DFT results

bare monoclinic ZrO2(-111), surface Zr atom (bonded to 6 O, and to N of the adsorbate; 1.3 Å below the adsorbate-free surface's top heavy atom) beside intact adsorbed NMe3, coverage 0.75 per nm²; r2SCAN+rVV10; minimum bond distance r_min(Zr–O) 2.07 Å; maximum Zr–O bond length 2.24 Å; length of the Zr-N bond to the adsorbed species 2.53 Å